Simulation summary

formula, symmetry, system, functional, result
triclinic TiNbMoAl2, P-1, +2% strain applied along the [001] axis, PET-OMAD-S (machine-learned potential), strain energy E_s 2.664 meV per atom; uniaxial normal stress (compression negative) 2.707 GPa
trigonal WMo2S2Se2Te2, P3m1, "(0001) plane strained biaxially by -3%, remaining dimensions unchanged", r²SCAN+D3(BJ), strain energy E_s 29.32 meV per atom; mean in-plane stress σ_∥ (positive = tensile) -7.704 GPa
orthorhombic Ca2SnO4, Pbam, -1.5% isotropic strain within the (010) plane, PET-MAD-S 1.6 (machine-learned potential), strain energy E_s 4.190 meV per atom; mean in-plane stress σ_∥ (positive = tensile) -3.483 GPa
monoclinic Fe9Ge, C2/m, +2.4% strain applied along the [001] axis, MACE-MPA-0 (machine-learned potential), strain energy E_s 6.533 meV per atom; uniaxial normal stress (compression negative) 7.112 GPa
monoclinic ordered Hf0.5Ti0.5S0.5Se1.5, Pm, "+1.5% shear, axes [010] and [100]", r²SCAN+D3(BJ), strain energy E_s 0.203 meV per atom; shear stress σ_s 0.194 GPa
tetragonal Sr2Zn3Al5, P-4m2, -3% isotropic strain within the (110) plane, r²SCAN-L, strain energy E_s 15.46 meV per atom; mean in-plane stress σ_∥ (positive = tensile) -3.878 GPa
monoclinic Fe2Co2Cu5Au3, Cm, -0.5% isotropic strain within the (001) plane, MACE-MPA-0 (machine-learned potential), strain energy E_s 0.309 meV per atom; mean in-plane stress σ_∥ (positive = tensile) -0.745 GPa
tetragonal Co5Al4, I4/mmm, -4.5% isotropic strain within the (001) plane, MEAM (force field), strain energy E_s 41.87 meV per atom; mean in-plane stress σ_∥ (positive = tensile) -12.44 GPa